{"compound": "Sr₂Au₄InSi₃", "space_group": "P-4m2, #115", "system": "point defect V(Si)⁰ (4-fold site), 30-atom simulation cell, with respect to the elemental phases", "method": "optPBE-vdW", "remark": "doubtful: it includes the strain energy of another functional's geometry", "formation energy [eV]": 0.1}
{"compound": "Ag3CuAl2", "space_group": "P3m1", "system": "Si substituting for Al (site 2 of 2), 1 in 8", "method": "r2SCAN meta-GGA", "substitution energy [eV]": 0.8}
{"compound": "Ir₃Zn", "space_group": "I4/mmm, #139", "system": "point defect Ag(Zn), 1/8 substitution", "method": "DFT (PBEsol)", "density of states within about 0.4 eV of the Fermi level [states/eV per atom]": 0.666}
{"compound": "Nb2WMo", "space_group": "P4/mmm", "system": "neutral W-on-Mo antisite, 32-atom cell", "method": "r2SCAN meta-GGA", "density of states within about 0.4 eV of the Fermi level [states/eV per atom]": 0.659}